DFT results

ScAuNiGa [P63mc]; PET-OMat-S (machine-learned potential); volume 17 Å³/atom
V4Pt5Pd [P4/mmm]; DFT (PBEsol); volume 14 Å³/atom
Pt5S8Se2 [P-3m1], uniaxial strain ∥ [1-100]: +2%; rev-vdW-DF2; volume 19 Å³/atom
CaPdPO6 [P312], (0001) in-plane biaxial strain of -2.4%; PET-OMat-S (machine-learned potential); volume 11 Å³/atom
PtV2SnS8 [P2/m]; BEEF-vdW (remark: doubtful: it relaxed to a cell whose proportions differ from the given one's by over 8%); volume 22 Å³/atom
chalcopyrite cadmium germanium arsenide; AM05; volume 25 Å³/atom
Si4Ge3Sn [Amm2]; PET-MAD-S 1.6 (machine-learned potential); volume 23 Å³/atom
spinel NiRh2S4; DFT (PBEsol); volume 16 Å³/atom